First-principles data

According to r²SCAN+rVV10 with HSE06 band edges, rhombohedral Al2O3(01-12) covered by MgWO4(010) has a VBO (MgWO4 relative to Al2O3) of -1.00 eV and a CBO (MgWO4 relative to Al2O3) of -4.39 eV.
According to r²SCAN+rVV10, CaHCl(001)/Si(100) has an interfacial work of separation of 0.374 J/m^2, a closest atomic contact across the interface of 3.52 Å and a dipole-induced potential shift at the interface of 0.214 eV.